Formula, Symmetry, Method, Elongation of the equilibrium morphology, Wulff shape flatness, Area fraction of the dominant facet family in the Wulff shape [%], Area-weighted mean surface energy from the Wulff construction [J m-2], Formation energy of a 5 nm nanoparticle [eV atom⁻¹], Equilibrium crystal shape (ECS) sphericity Ψ
scheelite strontium tungstate, "I41/a, No. 88", r2SCAN, 1, 1.18, 38, 0.63, -2.816, 0.94